Simulation summary

When a (110)-oriented hafnium(IV) oxide surface in Pca21, No. 29 (t_film = 7.2 Å) is calculated with HSE, the VBM depth below vacuum is 6.73 eV.